Simulation summary

LiMg₂InSe₄ (Pmn2₁, no. 31) was studied in HSE, where its calculated minimum direct energy gap equals 3.11 eV.
Within r2SCAN+D4, C₄H₈N₂S₂ (C2/c, no. 15) is found to have a calculated minimum direct energy gap of 4.02 eV.
Within GGA-PBE, CdS (R3m, no. 160) is found to have a calculated minimum direct energy gap of 0.61 eV. Measurements on CdS (P63mc) find a band gap of 2.45 eV (298 K).
Within r²SCAN, K2LaIO6 (P63/mmc) is found to have a calculated minimum direct energy gap of 3.23 eV.